{"formula": "CHC adlayer on Si-terminated NbSi₂(101̄2)", "case": "cell cross-section 1.53 nm^2", "xc": "RPBE//rev-vdW-DF2", "remark": "not checked against measurements; the surface itself rearranges; at best metastable in rev-vdW-DF2", "E_f per adsorbate at 12.4 nm⁻² (average, referenced to CH₄(g) and H₂(g)) [eV]": 4.13}
{"formula": "amorphous Al₂O₃ surface bearing 7.2 OH groups per nm²", "case": "reaction Mo(C6H6)2 → Mo(C6H6)* + C6H6 at a full inhibitor layer of acetic acid (bound by AcOH + OH* → C2H3O2* + H2O; 5.4 per nm²), less one molecule per cell,, simulation cell cross-section 1.11 nm²", "xc": "HSE06-D3(BJ)//r2SCAN+rVV10", "remark": "not checked against measurements; a structure isn't fully relaxed; one patch of a glass that a learned potential made; the reference layer relaxed to a lower form; the separated products may be too high; the slab has a lower form", "overall energy change of reaction from isolated reactants to isolated products [eV]": 2.26}
{"formula": "cubic diamond (C)", "case": "substitutional Ca dopant", "xc": "HSE06", "maximum stable charge state, q_max [e]": 2, "lowest thermodynamically stable charge state [e]": -2}
{"formula": "freestanding (011)-oriented monoclinic Hf₀.₅Zr₀.₅O₂ (P21/c) thin film with a thickness of 8 cation layers", "case": "clean slab, biaxial strain ε = -3%, Hf planes alternating with Zr planes", "xc": "r2SCAN+rVV10", "remark": "not checked against measurements", "cation sublattice layer spacing L7–L8 (L1 at the face with the higher vacuum level E_vac) [Å]": 1.505}
{"formula": "CoSi", "sg": "P2₁3, #198", "case": "Hf substituting for Co", "xc": "LAK + defect scattering theory", "remark": "not checked against measurements; only the initial slope, as a whole at.% may add far less; may not be converged with the cell's size", "residual resistivity increase per at.% of defects, dilute limit [μΩ cm per at.%]": 4350}
{"formula": "the gas-phase dissociation ZnH(OMe)⁻ → ZnH⁻ + OCH3", "xc": "ωB97M-V//ωB97X-D3(BJ)", "remark": "not checked against measurements; the ion is at best metastable", "dissociation energy D_0 [eV]": 2.72}
{"formula": "gas-phase protolysis Rh(cod)Cp + CH3OH → Rh(CH3O)(cod) + CpH", "case": "cod: 1,5-cyclooctadiene", "xc": "transition-state theory with Eckart tunneling on PBE0-D3(BJ)//ωB97X-D3(BJ)", "remark": "the same calculation in ωB97M-V missed its lab check on rates", "log₁₀ of the second-order rate constant (cm³ molecule⁻¹ s⁻¹) in the infinite-pressure limit at 100 °C": -31.3, "log₁₀ of the second-order rate constant (cm³ molecule⁻¹ s⁻¹) in the infinite-pressure limit at 200 °C": -27.0, "log₁₀ of the second-order rate constant (cm³ molecule⁻¹ s⁻¹) in the infinite-pressure limit at 300 °C": -24.7, "log₁₀ of the second-order rate constant (cm³ molecule⁻¹ s⁻¹) in the infinite-pressure limit at 400 °C": -23.2}
{"formula": "amorphous In-Ga-Zn oxide (In:Ga:Zn = 2:1:1)", "case": "O atom (bonded to 3 In; 2.27 Å from the defect) at an O vacancy holding two H (charge +2; as one H on metal and a hydroxyl; the missing O was bonded to 4 In; nearest metals In at 2.0 Å, In at 2.3 Å, In at 2.4 Å, In at 2.7 Å and In at 3.6 Å)", "xc": "r²SCAN", "remark": "not checked against measurements; a learned potential made the glass; without the cell's charged background, about 0.2 eV higher per unit of positive charge; with the core hole its sign may differ", "initial-state O 1s core-level shift (CLS) from the mean O binding energy in the defect-free film [eV]": -0.08, "initial-state O 1s core-level binding energy shift relative to the same atom in the defect-free structure [eV]": 0.34}
{"formula": "aqueous-phase reaction of SiH₃–OSiH₃ (HSQ cluster model) with HF plus H₃O⁺ that breaks the Si–O bond", "case": "reactants plus 3 explicit H2O, preformed etchant complex conc. 1 M, associative mechanism", "xc": "DLPNO-CCSD(T)/CBS//B3LYP-D4 plus ωB97M-V/SMD solvation", "remark": "this method missed its lab check", "Gibbs free energy of the reactant complex relative to the separated reactants at 25 °C [kJ/mol]": 35.2, "Gibbs free energy of the first intermediate (adduct) relative to the separated reactants at 25 °C [kJ/mol]": 61.7, "free energy of intermediate 2 (an adduct) with respect to the isolated reactants at 25 °C [kJ/mol]": 26.7, "free energy of the product complex with respect to the isolated reactants at 25 °C [kJ/mol]": 16.0}
{"formula": "Cu", "sg": "Fm-3m", "case": "Mo-N pair (Mo on Cu's site and interstitial N), 108-site supercell", "xc": "RPBE on rescaled r2SCAN geometries", "remark": "not checked against measurements", "binding energy (most stable structure identified, positive for attraction and negative for repulsion) [eV]": 1.409}
{"formula": "disordered RuO2 layer on Ru(0001), with 3.8 OH per nm² (a model of ruthenium's native oxide) versus amorphous SiO2 with 4.1 OH per nm²", "case": "initial uptake of HfCl4 after the inhibitor acetic acid (100 Pa; a full layer wherever it stays), at 10 Pa precursor", "xc": "transition-state theory on r2SCAN+rVV10 (no better than guessing on published processes)", "remark": "this method missed its lab check on sticking probabilities; first steps on ideal surfaces, not a film's selectivity; one patch of a glass that a learned potential made; the slab has a lower form; this approach missed its lab check on selectivity; uptake on SiO2 may be too low; uptake on oxidised Ru is rough", "base-10 logarithm of the oxidized-Ru-to-SiO₂ uptake rate ratio at 250 °C": 2.9}
{"formula": "gas-phase dipolar dissociation e⁻ + FeCl(CO)₂ → FeCl(CO)⁻ + CO⁺ + e⁻", "xc": "ωB97M-V//ωB97X-D3(BJ)", "remark": "not checked against measurements; unsure, as CCSD(T) disagrees; a ground state's spin is unsure; spin-contaminated", "thermodynamic threshold (T = 0 K) [eV]": 13.55}
{"formula": "gas-phase dissociative electron attachment e⁻ + AlMe(NMe3) → Al(NMe3) + CH3⁻", "xc": "ωB97M-V//ωB97X-D3(BJ)", "remark": "not checked against measurements", "thermodynamic threshold (T = 0 K) [eV]": 3.03}
{"formula": "Sr–Nb pair (neutral atoms, isolated)", "case": "most stable electronic state found within the spin-unrestricted approach", "xc": "scalar-relativistic r2SCAN", "twice the total spin projection (2S_z) at 0.7 Å": 1, "twice the total spin projection (2S_z) at 0.8 Å": 1, "twice the total spin projection (2S_z) at 0.9 Å": 1, "twice the total spin projection (2S_z) at 1 Å": 3, "twice the total spin projection (2S_z) at 1.1 Å": 1, "twice the total spin projection (2S_z) at 1.2 Å": 3}
{"formula": "atomic F adsorbed on bare CoSi2(111), ending in a Si-Co-Si trilayer", "case": "coverage of 0.91 × 10¹⁴ cm⁻²", "xc": "RPBE", "d_min(F_ads-Si_surf) [Å]": 1.64}
{"formula": "bare Rh(111)", "case": "reaction aniline → NHPh* + H* (by N-H scission), 0.99 nm² cell", "xc": "RPBE//r2SCAN+rVV10", "remark": "not checked against measurements; its electronic state is in doubt; r2SCAN+rVV10's magnetism here may be an artefact", "annealed-surface reaction energy, separated reactants to adsorbed products [eV]": -0.26}